First-principles data

We ran r2SCAN on an In atom (neighbours O at 2.10, 2.12, 2.13, 2.13 and 2.20 Å; nearest metal Ga at 2.91 Å; 2.89 Å from the defect) at interstitial H (charge +1; as a hydroxyl; nearest metals In at 2.6 Å, In at 2.6 Å, In at 2.9 Å, Ga at 3.1 Å and In at 3.1 Å) in amorphous InGaZnO4 of low density (5.24 g/cm³) (remark: such values missed their lab check, which had only other elements; a learned potential made the glass) and found that its quadrupole coupling C_Q of ¹¹⁵In is 250 MHz and its field-gradient asymmetry η is 0.84.